DFT results

* barium tantalum oxide (Ba3Ta2O8) (space group R-3m): G0W0 from r2SCAN (with r2SCAN's spin-orbit coupling added) calculated minimum direct band gap (G0W0+SOC) 6.80 eV, calculated G₀W₀+SOC gap difference Eg(direct) − Eg(fundamental) 0.08 eV
* BaSi4O9 (space group P-6c2): G0W0 from r2SCAN (with r2SCAN's spin-orbit coupling added) calculated minimum direct band gap (G0W0+SOC) 7.87 eV, calculated G₀W₀+SOC gap difference Eg(direct) − Eg(fundamental) 0.22 eV
* La2(CN2)3 (space group C2/c): G0W0 from r2SCAN (with r2SCAN's spin-orbit coupling added) calculated minimum direct band gap (G0W0+SOC) 5.18 eV, calculated G₀W₀+SOC gap difference Eg(direct) − Eg(fundamental) 0.14 eV
* Ba3Sb2O8 (space group R-3m): G0W0 from r2SCAN (with r2SCAN's spin-orbit coupling added) calculated minimum direct band gap (G0W0+SOC) 5.55 eV, calculated G₀W₀+SOC gap difference Eg(direct) − Eg(fundamental) 0.00 eV
* magnesium beryllium telluride (MgBe2Te3) (space group Cmc2_1): G0W0 from r2SCAN (with r2SCAN's spin-orbit coupling added) calculated minimum direct band gap (G0W0+SOC) 3.70 eV, calculated G₀W₀+SOC gap difference Eg(direct) − Eg(fundamental) 0.19 eV
* NaCa4B3N6 (space group Im-3m): G0W0 from r2SCAN calculated minimum direct band gap (G0W0+SOC) 4.65 eV, calculated G₀W₀+SOC gap difference Eg(direct) − Eg(fundamental) 0.68 eV